Relaxed structures from a DFT study of these cases:
- the reaction Mn* + Cl* + H(Me2amd)(g) → Mn(Me2amd)* + HCl(g) (Me2amd = N,N'-dimethylacetamidinate) at a top Mn atom (originally bonded to 5 Cl) on MnCl2(10-14)
- the reaction Mn(Me2amd)* + Cl* → Mn vacancy + MnCl(Me2amd)(g) (Me2amd = N,N'-dimethylacetamidinate) at a top Mn atom (originally bonded to 5 Cl) on MnCl2(10-14)
- the reaction Mn* + 2 Cl* → Mn vacancy + MnCl2(g) at a top Mn atom (originally bonded to 5 Cl) on MnCl2(10-14)
- the reaction Mn* + 2 Cl* + H(Me2amd)(g) → Mn vacancy + MnCl(Me2amd)(g) + HCl(g) (Me2amd = N,N'-dimethylacetamidinate) at a top Mn atom (originally bonded to 5 Cl) on MnCl2(10-14)
- the etch reaction MnCl2(s) + H(Me2amd)(g) → MnCl(Me2amd)(g) + HCl(g) (Me2amd = N,N'-dimethylacetamidinate) of bulk MnCl2 (R-3m)
- a top Mn atom (originally bonded to 5 Cl) carrying 1 Me2amd (the surface has 1 Cl fewer; Me2amd = N,N'-dimethylacetamidinate) on MnCl2(10-14)

They can include metastable forms and reference structures, such as a clean host or a free molecule. Learned potentials proposed many of the starting structures, and made any amorphous part.

A slab (C4Cl47H9Mn24N2, net moment 120 μB), relaxed in r2SCAN+rVV10 with the first 18 atoms held:
86
Lattice="13.1473 0 0 5.2802 12.0403 0 0 0 27.5" pbc="T T F"
Cl 13.055 0.14 6
Cl 2.979 2.147 6
Cl 6.051 4.154 6
Cl 9.121 6.161 6
Cl 12.193 8.168 6
Cl 15.264 10.174 6
Cl 8.175 0.903 6.336
Cl 11.246 2.909 6.336
Cl 14.317 4.916 6.336
Cl 4.241 6.923 6.336
Cl 7.312 8.93 6.336
Cl 10.383 10.937 6.336
Mn 10.707 0.38 6.488
Mn 13.779 2.386 6.488
Mn 3.703 4.393 6.488
Mn 6.774 6.4 6.488
Mn 9.845 8.407 6.488
Mn 12.916 10.414 6.488
Mn 8.024 1.133 8.835
Mn 11.099 3.135 8.834
Mn 14.165 5.158 8.816
Mn 4.085 7.163 8.838
Mn 7.157 9.157 8.836
Mn 10.232 11.174 8.825
Cl 10.539 0.658 8.932
Cl 5.542 1.581 8.906
Cl 13.601 2.664 8.932
Cl 8.617 3.576 8.897
Cl 3.514 4.668 8.927
Cl 11.677 5.593 8.851
Cl 6.582 6.666 8.921
Cl 14.758 7.608 8.874
Cl 9.664 8.681 8.918
Cl 4.688 9.606 8.931
Cl 12.748 10.694 8.918
Cl 7.751 11.602 8.921
Cl 12.185 8.198 11.348
Cl 7.978 1.223 11.398
Cl 11.042 3.266 11.396
Cl 6.037 4.125 11.423
Cl 14.079 5.28 11.36
Mn 11.586 5.729 11.385
Cl 9.083 6.158 11.357
Cl 4.016 7.227 11.397
Mn 14.703 7.718 11.438
Cl 7.12 9.184 11.393
Cl 15.294 10.179 11.408
Cl 10.227 11.233 11.361
Mn 5.481 1.636 11.472
Cl 2.969 2.11 11.514
Mn 8.554 3.659 11.462
Mn 4.657 9.68 11.519
Mn 7.721 11.638 11.482
Cl 13.127 0.081 11.631
H 13.463 3.557 13.316
Mn 8.898 6.423 13.791
Mn 12.002 8.467 13.785
Mn 5.862 4.32 13.868
Cl 11.451 5.944 13.896
Cl 14.512 7.868 13.94
Mn 15.142 10.42 13.851
Cl 7.883 11.638 13.936
Cl 5.456 1.797 13.982
Mn 2.848 2.108 13.984
Cl 8.449 3.887 13.962
Cl 4.46 9.685 14.028
Mn 13.122 0.097 14.229
Cl 10.672 0.563 14.377
C 13.359 3.396 14.388
Cl 6.56 6.581 14.362
Cl 9.658 8.638 14.356
Cl 12.784 10.668 14.355
Cl 3.528 4.424 14.498
H 12.289 3.357 14.612
N 14.005 2.122 14.735
H 13.793 4.263 14.896
C 13.893 1.758 16.067
N 0.518 0.495 16.255
H 1.587 3.544 16.9
C 13.992 2.786 17.15
H 13.029 3.295 17.253
H 5.678 10.855 17.459
C 5.752 11.935 17.572
H 12.749 0.238 18.139
H 1.089 2.335 18.109
H 1.371 0.111 18.156

A molecule (C4ClH9MnN2, net moment 5 μB), relaxed in r2SCAN+rVV10:
17
C4ClH9MnN2
Mn -2.218 0.117 -0.85
Cl -4.27 0.221 -1.645
N -0.64 -1.087 -0.28
C -0.133 -2.432 -0.131
C 0.084 -0.014 0.033
C 1.481 -0.059 0.568
N -0.557 1.136 -0.179
C 0.068 2.405 0.108
H -0.906 -3.133 -0.44
H 0.13 -2.671 0.905
H 0.748 -2.621 -0.755
H 1.528 0.455 1.53
H 2.155 0.473 -0.106
H 1.841 -1.076 0.694
H 0.314 2.522 1.17
H 0.992 2.558 -0.464
H -0.618 3.207 -0.159
